First-principles data

r²SCAN-D4//rev-vdW-DF2 run on solid V(C5H5)2F, molecular crystal, space group P2/c, 4 formula units per primitive cell (remark: the same calculation in rev-vdW-DF2 missed its lab check on differences between like compounds) finished: magnitude of the static lattice energy (vibrations neglected) = 100.0 kJ/mol, molar sublimation enthalpy Δ_subH_m(298 K) = 93.5 kJ/mol, D4 contribution to ΔE_sub (static) = 45.3 kJ/mol